Bi$_4$S$_4$Br$_2$ICl [Fmm2] / SCAN+rVV10 / volume 31.3 Å^3/atom
Sr3GaPO3 [P63/mmc] / SevenNet-0 (machine-learned potential) / volume 22.6 Å^3/atom
TaRuRhCu [Pmmm] / r2SCAN+rVV10 / E$_{form}$ -0.32 eV/atom
Pb$_7$S$_5$Se$_2$ [R-3m] / r2SCAN+SOC (remark: doubtful: the gap is so narrow that the bands may be crossed or inverted) / theoretical VBM–CBM gap 0.14 eV